formula; functional; remark; calculated insulator band gap [eV]
film of Zr0.6Ti0.4O1.22N0.52 on GaN; dielectric-dependent PBE0; a learned potential made the glass; 3.588
film of SiO1.71N0.19 on Ge; dielectric-dependent PBE0; "a learned potential made the glass; this method failed its lab check"; 8.546
film of Nd0.6Si0.4O1.7 on 4H-SiC; dielectric-dependent PBE0; "a learned potential made the glass; 4f levels left out"; 6.524
amorphous Hf0.6Si0.4O2 on 4H-SiC; dielectric-dependent PBE0; a learned potential made the glass; 7.374
film of Hf0.8Si0.2O2 on GaN; dielectric-dependent PBE0; a learned potential made the glass; 6.596
film of Al0.8Si0.2O1.6 on Si3Ge; dielectric-dependent PBE0; "a learned potential made the glass; this method failed its lab check"; 7.533
amorphous Ta0.7Ga0.3O2.2 on GaN; dielectric-dependent PBE0; a learned potential made the glass; 6.054
film of Nb0.9Y0.1O2.4 on InAs; dielectric-dependent PBE0; "a learned potential made the glass; this method failed its lab check"; 5.512
film of Ta0.6Hf0.4O2.3 on Si; dielectric-dependent PBE0; "a learned potential made the glass; this method failed its lab check"; 5.633
amorphous Hf0.9P0.1O2.05 on SiGe3; dielectric-dependent PBE0; "a learned potential made the glass; this method failed its lab check"; 6.398
amorphous La1O1.29N0.14 on 4H-SiC; dielectric-dependent PBE0; a learned potential made the glass; 3.917
film of Ga0.7Y0.3O1.5 on GaAs; dielectric-dependent PBE0; "a learned potential made the glass; this method failed its lab check"; 5.211
film of Al0.6Si0.4O1.03N0.44 on GaN; dielectric-dependent PBE0; a learned potential made the glass; 6.299
film of B0.6Be0.4O1.3 on 4H-SiC; dielectric-dependent PBE0; a learned potential made the glass; 9.190
amorphous Si0.7Sr0.3O1.24N0.31 on GaN; dielectric-dependent PBE0; a learned potential made the glass; 6.529
film of Sc0.8Sm0.2O0.91N0.39 on 4H-SiC; dielectric-dependent PBE0; "a learned potential made the glass; 4f levels left out"; 3.813
amorphous Hf0.6Ti0.4O1.45N0.36 on monolayer MoS2; dielectric-dependent PBE0; "a learned potential made the glass; this method failed its lab check"; 4.027
film of Zr0.9Ti0.1O2 on GaN; dielectric-dependent PBE0; a learned potential made the glass; 5.527
film of HfO2 on AlGaAs2; dielectric-dependent PBE0; "a learned potential made the glass; this method failed its lab check"; 6.231
amorphous B0.7Ge0.3O1.65 on GaN; dielectric-dependent PBE0; a learned potential made the glass; 8.884
film of Nb0.7Ga0.3O2.2 on 4H-SiC; dielectric-dependent PBE0; a learned potential made the glass; 5.668
film of La0.7Zn0.3O1.16N0.13 on GaN; dielectric-dependent PBE0; a learned potential made the glass; 3.808
film of B0.9Hf0.1O1.55 on GaN; dielectric-dependent PBE0; a learned potential made the glass; 9.469
film of Nb2Ti2O9 on InGaAs2; dielectric-dependent PBE0; "a learned potential made the glass; this method failed its lab check"; 5.161
amorphous Si3N4 on SiGe; dielectric-dependent PBE0; "a learned potential made the glass; this method failed its lab check"; 4.655
amorphous Hf0.8La0.2O1.9 on Si3Ge; dielectric-dependent PBE0; "a learned potential made the glass; this method failed its lab check"; 6.225
film of Zr0.6Si0.4O1.45N0.36 on 4H-SiC; dielectric-dependent PBE0; a learned potential made the glass; 5.406
film of BaO on GaP; dielectric-dependent PBE0; "a learned potential made the glass; this method failed its lab check"; 3.696
amorphous La0.8Mg0.2O1.4 on GaN; dielectric-dependent PBE0; a learned potential made the glass; 5.192
film of AlScO3 on GaN; dielectric-dependent PBE0; a learned potential made the glass; 6.533
film of Ge0.7Si0.3O2 on 4H-SiC; dielectric-dependent PBE0; a learned potential made the glass; 7.448
film of Y0.8Ti0.2O1.16N0.29 on GaN; dielectric-dependent PBE0; a learned potential made the glass; 4.389